DFT-r2SCAN run on β-Al2TiO5 in Cmcm finished: gap slope with pressure = 0.6 meV/GPa, calculated gap slope with log volume = -0.12 eV, calculated least direct gap slope with log volume = -0.67 eV, hydrostatic bulk modulus = 200 GPa
r2SCAN+U run on CaZnCo2F8 in Cmmm, #65 finished: gap slope with pressure = -13.0 meV/GPa, calculated gap slope with log volume = 1.31 eV, calculated least direct gap slope with log volume = 1.19 eV, log moment slope with log volume = 0.01, hydrostatic bulk modulus = 101 GPa
r2SCAN+rVV10 run on SnSbF5 in Pbcm, #57 finished: gap slope with pressure = -22.6 meV/GPa, calculated gap slope with log volume = 0.59 eV, calculated least direct gap slope with log volume = 0.59 eV, hydrostatic bulk modulus = 26.0 GPa
DFT-r2SCAN run on Sn6SiO8 in F-43m finished: gap slope with pressure = -120 meV/GPa, calculated gap slope with log volume = 5.11 eV, calculated least direct gap slope with log volume = 4.90 eV, hydrostatic bulk modulus = 42.5 GPa
r2SCAN+rVV10 run on C15H14N2O in P-1, #2 finished: gap slope with pressure = -119 meV/GPa, calculated gap slope with log volume = 1.53 eV, calculated least direct gap slope with log volume = 1.53 eV, hydrostatic bulk modulus = 12.8 GPa
DFT-r2SCAN run on shandite-type Co3InSnS2 finished: gap slope with pressure = -10.1 meV/GPa, calculated gap slope with log volume = 1.13 eV, calculated least direct gap slope with log volume = -0.15 eV, hydrostatic bulk modulus = 112 GPa
r2SCAN+U+rVV10 run on Cs2NiO2 in I4/mmm finished: gap slope with pressure = -21.7 meV/GPa, calculated gap slope with log volume = 0.62 eV, calculated least direct gap slope with log volume = 0.42 eV, log moment slope with log volume = 0.08, hydrostatic bulk modulus = 28.6 GPa
r2SCAN+U run on Mg3Ni5O8 in R-3m finished: gap slope with pressure = 4.0 meV/GPa, calculated gap slope with log volume = -0.77 eV, log moment slope with log volume = 0.05, hydrostatic bulk modulus = 191 GPa
DFT-r2SCAN run on BiSc2NbO8 in Cmmm, #65 finished: gap slope with pressure = 28.9 meV/GPa, calculated gap slope with log volume = -5.18 eV, calculated least direct gap slope with log volume = -5.18 eV, hydrostatic bulk modulus = 180 GPa
r2SCAN+rVV10 run on CuIn4AlSe8 in P-42m, #111 finished: gap slope with pressure = 67.7 meV/GPa, calculated gap slope with log volume = -2.57 eV, calculated least direct gap slope with log volume = -2.31 eV, hydrostatic bulk modulus = 38.0 GPa
r2SCAN+rVV10 run on C6H5O3PSn in Cc finished: gap slope with pressure = -118 meV/GPa, calculated gap slope with log volume = 1.21 eV, calculated least direct gap slope with log volume = 1.04 eV, hydrostatic bulk modulus = 10.3 GPa
r2SCAN+rVV10 run on C10H15N3OS in P-1, #2 finished: gap slope with pressure = -94.3 meV/GPa, calculated gap slope with log volume = 1.08 eV, calculated least direct gap slope with log volume = 0.48 eV, hydrostatic bulk modulus = 11.4 GPa